Calculated properties

Zr₂Sr₂Sb₂OF₂ (I4/mmm), (100) facet, 6.5 Å thick layer by DFT (PBEsol) -> work function Φ 3.06 eV